Simulation summary

When Cr substituting for Cd in rock-salt CdS (Fm-3m) (1 in 27) is calculated with DFT (r2SCAN) (remark: doubtful), the substitution energy is -0.32 eV.

We ran rVV10 on the (111) surface of Pd2P (Fm-3m) (19.6 Å film) and found that its electronic DOS in a window of about ±0.2 eV centered on the Fermi energy is 0.669 states/eV per atom.

We ran DFT (r2SCAN) on a neutral Li interstitial in MoO3 (Pnna) (32-atom cell) and found that its greatest distance moved by any host atom is 0.334 Å.

When Co2Fe3Mn2 (C2/m) is calculated with hybrid DFT (HSE06), the calculated band gap is 0.00 eV.

When the Bi_Cd defect in ordered Cd0.5Zn0.5Te (R3m) (1 out of 7) is calculated with DFT (LDA), the calculated widest DOS gap near the Fermi level E_F is 0.802 eV and the calculated gap between the highest occupied and lowest unoccupied levels is 0.000 eV.

We ran DFT-PBEsol on a CaSr8(0 0 1) slab (I4/mmm) (thickness t = 11.8 Å) and found that its E_vac − E_F is 2.54 eV.

When a GaSc(1 0 0) slab (Cmcm) (thickness t = 11.9 Å) is calculated with hybrid DFT (HSE06), the electronic DOS in a window of about ±0.2 eV centered on the Fermi energy is 0.732 states/eV per atom.

When a Sc7Ge2Te2(0 1 0) slab (Imm2) (thickness t = 6.9 Å) is calculated with optB88-vdW, the electronic DOS in a window of about ±0.2 eV centered on the Fermi energy is 1.365 states/eV per atom.

We ran DFT (LDA) on Sr6N2BiSb (Fm-3m) (remark: doubtful: it includes the strain energy of another functional's geometry) and found that its mixing energy relative to Sr3NBi and Sr3NSb in the Pm-3m structure is 0.606 meV atom⁻¹.

When the (100) surface of TiWSi (Pnma) (10.0 Å film) is calculated with DFT-PBEsol, the electronic DOS in a window of about ±0.2 eV centered on the Fermi energy is 0.719 states/eV per atom.

When Ba5Se2S2Te (Immm) is calculated with MACE-MPA-0 (machine-learned potential), the bulk modulus B is 39 GPa.

When a film, in (0001) orientation, of Cu2Ni3Co (roughly 12 Å in thickness, outermost Ni sites occupied by Pd) is calculated with DFT-PBEsol, the electronic DOS in a window of about ±0.2 eV centered on the Fermi energy is 0.969 states/eV per atom, the spin polarization P close to the Fermi level is -63.38 % and the maximum spin magnetic moment on a single atom is 1.760 μ_B.

We ran DFT (r2SCAN) on Mg substituting for Ag (site 3 of 4) in Pt3Ag2 (P1) (1 in 12) and found that its cell parameter a is 4.892 Å, its lattice parameter b is 4.886 Å, its c is 7.449 Å, its mean dopant–neighbour distance over the 12 closest atoms is 2.807 Å and its change in average atomic volume is -0.285 %.

We ran DFT (r2SCAN) on Pd16AgAu (C2/m) and found that its electronic DOS in a window of about ±0.4 eV centered on the Fermi energy is 1.608 states/eV per atom and its mixing energy relative to Pd8Au and Pd8Ag in the I4/mmm structure is -0.234 meV atom⁻¹.

When Zn2CoFeHf8 (I4/mmm) is calculated with DFT (LDA) (remark: doubtful: it includes the strain energy of another functional's geometry), the mixing energy relative to Hf4FeZn and Hf4CoZn in the P4/mmm structure is 4.160 meV atom⁻¹.

We ran DFT-PBEsol on SbAs2Se6 (C2/c) and found that its cell volume per atom is 24.1 Å^3/atom.

We ran DFT-PBEsol on IrAsTe (P21/c) and found that its ΔE_f is -0.43 eV/atom.

When the neutral V_Mg defect in Fe2Mg (Fd-3m) (magnesium-rich, 24 atoms/cell) is calculated with SevenNet-l3i5 (machine-learned potential), the defect formation enthalpy ΔH_f is 1.49 eV.

We ran HISS on the (001) surface of YPo (Fm-3m) (9.4 Å film) (remark: doubtful: it includes the strain energy of another functional's geometry) and found that its specific surface energy is 0.30 J m⁻².

When the neutral V_La defect in Al3Ni2La (P6/mmm) (36-atom supercell, elemental reference states) is calculated with DFT (r2SCAN), the defect formation enthalpy ΔH_f is 4.64 eV.

When the neutral V_Ru defect in Ir3Ru (P4/mmm) (32-atom supercell) is calculated with LDA (VWN), the electronic DOS in a window of about ±0.4 eV centered on the Fermi energy is 0.975 states/eV per atom.

When Pt3PdFe (Cm) is calculated with MACE-MPA-0 (machine-learned potential), the cell volume per atom is 15.0 Å^3/atom.

When Zn7Nb6 (R-3m) is calculated with DFT (r2SCAN), the electronic DOS in a window of about ±0.4 eV centered on the Fermi energy is 0.608 states/eV per atom.

When Al substituting for Si in K2SiAs2 (Ibam) (1 in 10) is calculated with DFT (r2SCAN), the substitution energy is -0.20 eV.